Calculated properties

| Crystal | System | Functional | Remark | Axial ⁹¹Zr hyperfine coupling b (A∥ = a + 2b) [MHz] |
|---|---|---|---|---|
| monoclinic ZrO2 | Fe substituting for Zr (Fe_Zr), charge -2, spin 2, about C1 symmetry, nucleus: Zr with 7 O at 1.96 to 2.34 Å, 3.87 Å from the atom with the most spin | HSE06 hybrid DFT | hardly checked against measurements for such a metal; the isotropic part lacks core polarization | -0.22 |